Compound  Space group  Case  Theory  Result
Mo₃V₃Si₂  No. 155  1 + 1 superlattice  hybrid DFT (HSE06)  V/N 13.4 A^3/atom
KGdSe2  R-3m  -  mBEEF  net magnetization 1.75 Bohr magnetons per atom